Simulation summary

[DFT-PBEsol] (101)-oriented alpha-cristobalite SiO₂ with 4.9 Q3 Si-OH surface sites per nm², band of the O-H stretch of weakly hydrogen-bonded OH bonded to Hf and Si (one mode per cell) at the reacting site after the step Si-O-H* + HfCl4 → Si-O-HfCl3* + HCl (earlier: SiCl4 binds at O-H and loses Cl as HCl, then H2O replaces the grafted group's Cl with OH, releasing HCl (three times)), 1.6 nm² cell (remark: not checked against measurements; the product may have lower forms): infrared intensity (per cell, field normal to the surface) = 5.5 km/mol